Computed values

Q: What does RPBE give for a lone copper adatom at a B step on Cu(111) whose edge has zinc in every second site (remark: the added element's arrangement is assumed)?
A: The step attachment energy at the ascending step edge, relative to the terrace (negative if bound to the step) is -0.486 eV.